DFT results

BiF6Ru in R-3, No. 148 was studied in r2SCAN meta-GGA (remark: without LO-TO splitting), where its highest optical phonon frequency at Γ equals 557 cm^-1.
P-type transport in ordered AuTe0.5S0.5 in Cm, No. 8 was studied in HSE06 + spin-orbit coupling, where its 900 K Seebeck coefficient when doped to 1e+18 carriers per cubic centimeter equals -30 uV/K, its 900 K Seebeck coefficient when doped to 1e+19 carriers per cubic centimeter equals -24 uV/K, its 900 K Seebeck coefficient when doped to 1e+20 carriers per cubic centimeter equals 43 uV/K and its 900 K Seebeck coefficient when doped to 1e+21 carriers per cubic centimeter equals 85 uV/K.
Within r2SCAN + spin-orbit coupling, AgCu2NbSe4 in P-42m, No. 111 is found to have a 900 K intrinsic carrier concentration of 3.1e+16 cm^-3.
CuMg14AlO16 in Pmmm was studied in r2SCAN meta-GGA, where its vibrational free energy at 50 K equals 73 meV atom⁻¹, its vibrational free energy at 100 K equals 72 meV atom⁻¹, its vibrational free energy at 200 K equals 67 meV atom⁻¹, its vibrational free energy at 298 K equals 55 meV atom⁻¹, its vibrational free energy at 600 K equals -15 meV atom⁻¹ and its vibrational free energy at 1000 K equals -164 meV atom⁻¹.
Within r2SCAN meta-GGA, L10 PtZn in P4/mmm, No. 123 is found to have a resistivity ρ at 300 K of 3.1 uOhm cm.
Sr2CuO2Br in R-3m (at 300 K) was studied in r2SCAN meta-GGA, where its κ_L equals 5.3 W/(m K), its isotopically pure lattice thermal conductivity equals 5.3 W/(m K), its phonon thermal conductivity κ_ph in grains of size 100 nm equals 4.0 W/(m K), its thermal diffusivity α (lattice only) equals 3.2 mm²/s, its constant-volume volumetric heat capacity ρc_v equals 1.64 MJ/(m³ K) and its anharmonic linewidth/frequency (heat-capacity-weighted, %) equals 1.5.
Bi2ZnO4 in C2/m was studied in r2SCAN+rVV10 and r2SCAN, where its frequency ω of the strongest infrared-active mode equals 115 cm^-1, its infrared intensity I_IR of the strongest IR-active phonon equals 1226 km/mol, its sum of IR intensities equals 5838 km/mol and its maximum polar-mode LO frequency ω_LO equals 592 cm^-1.
Within r2SCAN meta-GGA, CCa4N4 in Pnma, No. 62 is found to have an rms atomic displacement of calcium per Cartesian direction at 0 K of 0.048 Å, an rms atomic displacement of carbon per Cartesian direction at 0 K of 0.061 Å and an rms atomic displacement of nitrogen per Cartesian direction at 0 K of 0.066 Å.
Within r2SCAN+rVV10, Te4ThTl4 in C2/m, No. 12 is found to have a vibrational free energy at 50 K of 9 meV atom⁻¹, a vibrational free energy at 100 K of -3 meV atom⁻¹, a vibrational free energy at 200 K of -44 meV atom⁻¹, a vibrational free energy at 298 K of -97 meV atom⁻¹, a vibrational free energy at 600 K of -305 meV atom⁻¹ and a vibrational free energy at 1000 K of -641 meV atom⁻¹.
Cu2Se2SiTe2Zn in C2, No. 5 was studied in r2SCAN + spin-orbit coupling (remark: The undoped crystal's own electrons and holes change the coefficient by 10 μV/K or more up to 10¹⁸ per cm³ at 600 K and up to 10¹⁹ at 900 K, and the second set's often at heavier doping and lower temperature too. Those values, of which some even have their sign reversed, hang on the gap, and on giving electrons and holes the same relaxation time. r2SCAN usually makes a gap too narrow. HSE06 gives these bands a gap of 1.24 eV), where its relaxation-time-normalized electrical conductivity of the undoped crystal along its most conductive axis at 600 K equals 0.0083 ×10¹⁸ per Ω m s, its relaxation-time-normalized electrical conductivity of the undoped crystal along its most conductive axis at 900 K equals 0.14 ×10¹⁸ per Ω m s, its undoped σ/τ along the second-best conducting axis at 600 K equals 0.0080 ×10¹⁸ per Ω m s, its undoped σ/τ along the second-best conducting axis at 900 K equals 0.14 ×10¹⁸ per Ω m s, its undoped electrical conductivity over relaxation time along the third principal axis at 600 K equals 0.0073 ×10¹⁸ per Ω m s and its undoped electrical conductivity over relaxation time along the third principal axis at 900 K equals 0.12 ×10¹⁸ per Ω m s.
perovskite CaCsH3 (calculated at 300 K) was studied in r2SCAN meta-GGA, where its phonon frequency at which cumulative κ_lat reaches 50% of the total equals 133 cm^-1 and its phonon frequency at which cumulative κ_lat reaches 90% of the total equals 169 cm^-1.
Ca6Se8Zr in Fm-3m, No. 225 (calculated at 300 K) was studied in r2SCAN+rVV10, where its median MFP of heat-carrying phonons equals 24 nm, its median group velocity v_g of the heat carriers equals 2.2 km s⁻¹ and its median τ_ph (heat carriers) equals 11 ps.
Within r2SCAN and r2SCAN+rVV10, SeS in P1 is found to have a maximum polar-mode LO frequency ω_LO of 436 cm^-1.
Lu7YO12 in I212121 was studied in r2SCAN meta-GGA, where its highest phonon frequency ω_max equals 625 cm^-1, its highest longitudinal-optic mode frequency at the Brillouin zone centre equals 618 cm^-1, its mean vibrational frequency equals 314 cm^-1, its Debye temperature Θ_D based on the mean phonon frequency ⟨ω⟩ equals 602 K, its widest phononic band gap equals 39 cm^-1 and its ZPE equals 58.4 meV atom⁻¹.
Within r2SCAN + spin-orbit coupling, electrons in Sr2(CN2)F2 in P-3m1 is found to have a (PF/τ)_max (300 K) of 3.3 ×10¹⁰ W/(m K² s), a (PF/τ)_max (600 K) of 9.1 ×10¹⁰ W/(m K² s) and a (PF/τ)_max (900 K) of 16 ×10¹⁰ W/(m K² s).
SrZnOS in Cmc21 was studied in r2SCAN meta-GGA, where its maximum polar-mode LO frequency ω_LO equals 604 cm^-1.